Calculated properties

SrCuS2O6 (P2_1)
functional: r²SCAN
average volume per atom: 13.6 Å3/atom